Simulation summary

Crystal & Symmetry & Case & Method & Net moment [μB per atom] \\
\hline
Fe2NiB2 & P4/mbm & - & HSE06 hybrid DFT & 1.12 \\
orthorhombic Sr$_4$Ti$_4$O$_{11}$ & Amm2 & - & TPSS & 0.09 \\
trigonal Mn$_2$N & P$\bar{3}$1m & uud state & mBEEF & 0.54 \\
trigonal FePbTeO$_6$ & P$\bar{3}$1m & - & DFT-LDA & 0.25 \\
Mg4VO5 & I4/m & spins 120° spiral & GGA-PBEsol & 0.00 \\
tetragonal Fe$_5$PtPdNi$_3$ & P4mm & - & GGA-PBEsol & 1.61 \\
orthorhombic Li$_3$UO$_4$ & Pmmm & - & HSE06 hybrid DFT & 0.12 \\
tetragonal FePd$_5$Sb & P4/mmm & under uniaxial strain of -1.5% in the [110] direction & r2SCAN meta-GGA & 0.00 \\
U2NiZnSn2 & P-6m2 & +1% biaxial strain in the (0001) plane & PBEsol+SOC & 0.75 \\
Co3PtPdNi7 & Pmmm & - & PBEsol+SOC & 0.85 \\
FeCoSe & P-3m1 & - & SOGGA & 1.30 \\
trigonal CoAg$_2$AuIn$_2$ & P3m1 & with the lattice vectors of CoAg$_2$CuIn$_2$ & GGA-PBEsol & 0.12 \\